Simulation summary

| Compound | Symmetry | System | Functional | Remark | Result |
|---|---|---|---|---|---|
| C8H2Cl4O4 | #12 | cell parameters taken from C8H2Br4O4 | HSEsol | - | theoretical lowest direct band-gap energy E_dir 4.665 eV |
| Rb4O8ICl3 | #44 | uniaxially strained by +2% along [010], zero transverse strain | r2SCAN meta-GGA | - | directionally averaged hole effective mass (harmonic mean) 1.816 m_0; E(ε) − E(0) 0.532 meV/atom; tension-positive uniaxial stress 0.666 GPa |
| V2Pt3 | #139 | - | optB88-vdW | - | mean atomic volume 14.6 A^3/atom |
| ScO2 (scandium dioxide) | #12 | +2.4% (001) biaxial strain | r2SCAN+D3(BJ) | - | mean atomic volume 10.7 A^3/atom |
| TiSSe | #24 | - | DFT (PBEsol) | - | electron band mass 1.32 m_0 |
| SrCaY4O8 | #216 | - | r2SCAN meta-GGA | - | incompressibility 119 GPa |
| alpha-CO | P213 | - | HSE06+D3 | - | theoretical VBM–CBM gap 8.05 eV |
| TiS (titanium monosulphide) | #187 | - | r2SCAN meta-GGA | - | density of electronic states g(E) within roughly 0.2 eV on either side of the Fermi level 0.162 states/eV per atom; ⟨vF⟩ 2.400 10⁵ m/s; arithmetic mean of the Voigt and Reuss shear moduli 107.8 GPa; E_Hill 260.5 GPa; elastic constant C11 243.6 GPa; elastic constant C12 85.41 GPa |
| La2Pt2CuAuZn4 | #115 | - | r2SCAN meta-GGA | - | mean atomic volume 19.4 A^3/atom |
| β-MoNi4 | - | +2% (110) biaxial strain | PET-OMAD-S (machine-learned potential) | - | E(ε) − E(0) 8.939 meV/atom; average in-plane stress (tensile positive) 6.254 GPa |
| CrAl3 | #139 | - | mBEEF | - | mean atomic volume 14.6 A^3/atom |
| BaCoO2 | #67 | +1.5% (010) biaxial strain, out-of-plane dimension fixed | DFT (PBEsol) | doubtful | E(ε) − E(0) 4.384 meV/atom |